Calculated properties

crystal	space group	system	theory	remark	result
amorphous SiO2 with 4.1 OH per nm²	-	reaction OH* + AcOH → OAc* + H2O (AcOH = acetic acid), 1.45 nm² cell	HSE06-D3(BJ)//r2SCAN+rVV10	not checked against measurements; one patch of a glass that a learned potential made; the slab has a lower form	reaction energy to the adsorbed products, relative to the separated reactants -0.51 eV; energy of the separated products relative to the separated reactants 0.03 eV; overall reaction energy, separated reactants to separated products (annealed surface) -0.17 eV; product desorption energy 0.54 eV
amorphous form of InGaZnO4	-	Ga atom (bonded to 4 O; 3.80 Å from the defect) at interstitial H (charge +1; as a hydroxyl; nearest metals Zn at 2.3 Å, Zn at 2.4 Å, Zn at 2.5 Å, In at 2.5 Å and In at 2.7 Å)	LAK on r2SCAN geometries	such values missed their lab check; a learned potential made the glass	⁷¹Ga quadrupolar coupling constant C_Q 18.1 MHz
Ru(0001) (clean surface)	-	reaction HfCl4 → HfCl3* + Cl* at a full inhibitor layer of ethanol (bound by EtOH → C2H5O* + ½ H2; 5.7 per nm²), 1.57 nm² supercell	optB88-vdW//r2SCAN+rVV10	not checked against measurements; a higher saddle may lie on the way; from a constrained structure, not a true saddle; the inhibitors move aside, over an unknown barrier; the top may be a constrained point on the way into the layer	ETS − E(separated reactants) 0.04 eV; ETS(inhibited) − ETS(uninhibited), each at its best site 2.29 eV
hydroxylated m-HfO2(-111), OH_t = 2.3 nm⁻² and OH_br = 2.3 nm⁻² (t = terminal, br = bridging)	-	reaction O-H* + Ti(OiPr)4 → O-Ti(OiPr)3* + iPrOH (first ligand exchange), 1.31 nm² surface cell	r2SCAN+rVV10	-	TS distance between the H and O atoms that become bonded 1.13 Å; TS distance between the Ti and O atoms that become bonded 2.10 Å; R(O-H) in the transition-state geometry, bond broken 1.28 Å; R(Ti-O) in the transition-state geometry, bond broken 2.05 Å; lower bound on the TS imaginary frequency 619 cm⁻¹
cubic elemental silicon	Fd-3m	Bi_Si at the (111) intrinsic stacking fault, +1 charge state, referenced to the corresponding site in the bulk	HSE06 on r2SCAN geometries (VASP)	not checked against measurements	site energy at 0.4 Å from the fault center (hexagonal stacking) -0.055 eV; site energy at 2.8 Å from the fault center (hexagonal stacking) -0.052 eV
reaction Si(OH)3-OSi(OH)3 + HF + HCl (aq, Si-O cleavage, SiO2 cluster model)	-	associative reaction path, 1 M etchant as a preformed complex, 3 added explicit waters	ωB97M-V/SMD//B3LYP-D4	this method missed its lab check	ΔEel(separated reactants → reactant complex) -72.9 kJ mol⁻¹; TS1 electronic energy relative to infinitely separated reactants (Si-F bond forming, H transferring) -35.5 kJ mol⁻¹; electronic energy ΔE of the first intermediate (an adduct) with the separated reactants as zero -60.2 kJ mol⁻¹; second-step (H transfer) transition-state electronic energy relative to the reactants at infinite separation -56.1 kJ mol⁻¹; electronic energy of the adduct intermediate IM2 with respect to the separated reactants -64.1 kJ mol⁻¹; ΔEel of the Si–O bond-breaking transition state TS3 vs. separated reactants -56.4 kJ mol⁻¹
F-terminated α-Al2O3(0001) (10.2 F/nm²)	-	ligand transfer F* + AlCl(CH3)2 → Cl* + AlF(CH3)2, which hands Cl to a top Al atom (originally bonded to 2 O and 2 F), 1.37 nm² surface cell	RPBE//r2SCAN+rVV10	not checked against measurements; the starting site has a lower form	adsorption energy of the unreacted molecule (negative = exothermic) -0.76 eV; net reaction energy including product desorption, relative to the separated reactants 0.04 eV; final-state energy before desorption, relative to the separated reactants -0.78 eV; desorption energy (E_des) of the gas-phase product 0.82 eV
tetragonal niobium trialuminide	I4/mmm	vacancy on the aluminum sublattice (V_Al), Wyckoff position 2b (Al), D0_22 phase	RPBE + defect scattering theory	not checked against measurements; only the initial slope, as a whole at.% may add far less; may not be converged with the cell's size	average residual resistivity per at.% over crystal directions, dilute limit 132 μΩ cm per at.%
Cu adatom on fcc Cu(331)	-	non-reconstructed surface	RPBE + transition-state theory with r2SCAN vibrations	the same calculation in r2SCAN missed its lab check	log10 of the defect diffusion coefficient in cm²/s at 300 °C perpendicular to [-110] -6.6; log10 of the surface mass-transport diffusion coefficient δD across [-110] in cm³/s at 100 °C -21.2; log10 of the surface mass-transport diffusion coefficient δD across [-110] in cm³/s at 300 °C -16.8; log10 of the surface mass-transport diffusion coefficient δD across [-110] in cm³/s at 400 °C -15.6
gaseous ReOF3⁻	-	doublet, anion of: trifluorooxorhenium	ωB97X-D3(BJ)	-	zero-point energy correction 0.237 eV; lowest harmonic frequency 57 cm⁻¹; ω_max (harmonic) 1065 cm⁻¹
initially bare Mo(110), after adsorbing 7.2 F per nm²	-	removal of one surface atom as MoF6(g), 0.84 nm² cell	RPBE//r2SCAN+rVV10	not checked against measurements; an upper bound	removal energy at the easiest site found, with any ligands taken from the surface 6.30 eV
amorphous Si3N4 with NH2 and NH surface densities of 4.3 and 4.3 nm⁻²	-	etch step (*N)3SiF + HF(g) → (*N)2SiF2 + *NH (HF breaking the Si-N back bond), central Si with r(Si–F) = 1.60 Å and r(Si–N) = 1.73, 1.76, 1.78 Å before reaction, scissile bond 1.78 Å, A_cell = 1.16 nm²	transition-state theory on RPBE//r2SCAN+rVV10	r2SCAN+rVV10 missed its lab check on barriers; its edge-sharing tetrahedra may be unusually reactive; one patch of a glass that a learned potential made; one site of one small amorphous model; the surface is metastable, as it has a lower form	log10 of the forward rate per vacant site (s⁻¹) from the gas at a reactant partial pressure of 1 Torr and 250 °C -6.3; log10 of the forward rate per vacant site (s⁻¹) from the gas at a reactant partial pressure of 1 Torr and 600 °C -2.8; log10 of the rate constant in s⁻¹ for reaction from the adsorbed state at 25 °C -9.5; log10 of the rate constant in s⁻¹ for reaction from the adsorbed state at 250 °C -0.2; log10 of the rate constant in s⁻¹ for reaction from the adsorbed state at 600 °C 4.8
gaseous SiFCl2⁺	-	singlet, cation of: dichlorofluorosilyl radical	ωB97X-D3(BJ)	-	Si Hirshfeld charge 0.77 e; F Hirshfeld charge -0.09 e; per-atom Cl Hirshfeld charge 0.16 e